BiSbS3, isolated sheet, in-plane uniaxial ε = +1.5%, ⊥ shortest lattice translation
functional: HSE06@PBE
remark: doubtful
E_vac − E_VBM: 6.3 eV

SnMgO2, isolated sheet, strained -2% along both in-plane axes
functional: HSE06@PBE
E_vac − E_VBM: 5.8 eV

MoTe2, isolated sheet
functional: DFT-r2SCAN
E_vac − E_VBM: 5.0 eV

Mo2S3Se, sheet
functional: DFT-PBE
remark: doubtful
E_vac − E_VBM: 6.0 eV